{"compound": "tetragonal Co2Ga3Mn (111)", "space_group": "P4/mmm", "method": "DFT-r2SCAN", "work function [eV]": 4.5}
{"compound": "rhombohedral Al3AuHf2 (01-15)", "space_group": "R-3m", "method": "DFT-r2SCAN", "work function [eV]": 4.1}
{"compound": "orthorhombic In3Mg5 (221)", "space_group": "Cmmm", "method": "r2SCAN+rVV10", "work function [eV]": 3.9}
{"compound": "orthorhombic B3CoMn (170)", "space_group": "Cmcm", "method": "DFT-r2SCAN", "work function [eV]": 4.9}
{"compound": "tetragonal CaMnSb2 (103)", "space_group": "P4/nmm", "method": "DFT-r2SCAN", "work function [eV]": 3.7}
{"compound": "orthorhombic AuOSc3 (100)", "space_group": "Imma", "method": "DFT-r2SCAN", "work function [eV]": 2.8}
{"compound": "trigonal As3Se2Te (0001)", "space_group": "P-3m1", "method": "r2SCAN+rVV10", "work function [eV]": 4.1}
{"compound": "tetragonal Au3Ga4Sr (111)", "space_group": "P4/mmm", "method": "DFT-r2SCAN", "work function [eV]": 4.0}
{"compound": "monoclinic C3Nb2V2 (001)", "space_group": "C2/m", "method": "DFT-r2SCAN", "work function [eV]": 3.8}
{"compound": "Hg3In4S", "space_group": "Cmmm", "system": "(201) surface", "method": "r2SCAN+rVV10", "work function [eV]": 4.0}
{"compound": "tetragonal YB4 (yttrium tetraboride)", "space_group": "P4/mbm", "system": "(221) surface", "experiment": "YB4 (phase not stated): work function 3.45 eV (1890 K, effective work function, approximate, thermionic emission)", "method": "DFT-r2SCAN", "work function [eV]": 4.0}
{"compound": "C15 CaPt2", "space_group": "Fd-3m", "system": "(311) surface", "method": "DFT-r2SCAN", "work function [eV]": 3.7}
{"compound": "orthorhombic Ni4Si4Tb3 (114)", "space_group": "Immm", "system": "spin-paired calculation", "method": "DFT-r2SCAN", "work function [eV]": 3.9}
{"compound": "triclinic Ag4Al2Zn3 (212)", "space_group": "P-1", "method": "DFT-r2SCAN", "work function [eV]": 4.6}
{"compound": "KCuScTe3", "space_group": "Cmcm", "system": "(130) surface", "method": "DFT-r2SCAN", "work function [eV]": 4.8}
{"compound": "α-titanium aluminum carbide 312 (10-10)", "method": "r2SCAN+rVV10", "work function [eV]": 4.0}